PdSiSO<sub>2</sub> in Pmma (external pressure of 4 GPa) was studied in LDA, where its average volume per atom equals 11.1 A^3/atom.
Within LDA, K<sub>2</sub>MnI<sub>5</sub>Br in I4mm is found to have a net magnetization of 0.36 μB per atom.
Within PET-OMAD-S+D3(BJ) (machine-learned potential), CSe<sub>2</sub> in Cmce (remark: doubtful: it relaxed to a cell whose proportions differ from the given one's by over 8%) is found to have an average volume per atom of 24.5 A^3/atom.
HfTiV2Ge2 in I4mm was studied in r2SCAN, where its electronic DOS in a window of about ±0.4 eV centered on the Fermi energy equals 0.542 states/eV per atom.